DFT results

Calculations on Mn2Cl2BrI (No. 160) (+0.5% axial strain in the [0001] direction) with rev-vdW-DF2 yield a cell volume per atom of 26.1 Å³ per atom. Calculations on BaZnBiH (P3m1) with PET-OMat-S (machine-learned potential) yield a single-crystal elastic constant C44 of 24.76 GPa, a ν_VRH of 0.228, a longitudinal sound velocity vl (polycrystalline) of 3.125 km s⁻¹, a transverse acoustic velocity vT in polycrystalline form of 1.854 km s⁻¹ and a Debye temperature derived from elastic moduli of 208.3 K. With PET-OMAD-S (machine-learned potential), we obtain for the scandium bismuth sulfide Sc3BiS2 (No. 71) a cell volume per atom of 20.1 Å³ per atom. With r2SCAN0, we obtain for Mg6SeS2Te3 (No. 157) (under biaxial strain of +0.5% in the (0001) plane) a calculated band gap Eg of 3.48 eV. Calculations on K2GeF6 (P-3m1) (+2.4% biaxial strain in the (0001) plane, other dimensions held) with GGA-PBEsol yield a mean NN distance of 2.064 Å, a distance from fluorine to the closest atom in its first coordination shell of 1.824 Å and a longest F bond length in the first coordination shell of 1.824 Å. Calculations on the Co-Ni-Sn compound CoNiSn2 (No. 11) with GGA-PBEsol yield a Debye temperature derived from elastic moduli of 231.2 K. Calculations on the magnesium titanium tantalum oxide MgTi2TaO6 (No. 146) with CHGNet 0.3.0 (machine-learned potential) yield a cell volume per atom of 10.8 Å³ per atom. Calculations on the titanium niobium germanide Ti2Nb2Ge3 (No. 166) with r²SCAN yield a cell volume per atom of 18.0 Å³ per atom. Calculations on Mn3Si (Fm-3m) with r²SCAN yield a magnetization M of 1.77 Bohr magnetons per atom. Calculations on the tungsten nitride WN (No. 194) with mBEEF yield a calculated band gap Eg of 0.00 eV. Calculations on the Mn-Pd-Au compound MnPd2Au (No. 225) with GGA-PBEsol yield a theoretical density of 12.60 g cm⁻³, a mean NN distance of 2.709 Å, a unit cell dimension a of 6.257 Å and a mean bond length between the Au site and its 8 nearest neighbours of 2.709 Å. Calculations on AgAl2S4 (P-42m) with GGA-PBEsol yield a cell volume per atom of 21.3 Å³ per atom. Calculations on Pb4SSe2Te (C2/m) (-0.75% biaxial strain in the (001) plane) with HSE yield a calculated minimum direct band gap of 0.772 eV. With HSE, we obtain for the strontium aluminum niobium oxide Sr2AlNbO6 (No. 123) a calculated minimum direct band gap of 2.513 eV. Calculations on MoAs (P63/mmc) with HSE12s+SOC yield a calculated band gap Eg of 0.00 eV. Calculations on C10HgMn2O10 (No. 2) (P = 4.5 GPa) with sX-LDA yield a calculated minimum direct band gap of 3.397 eV.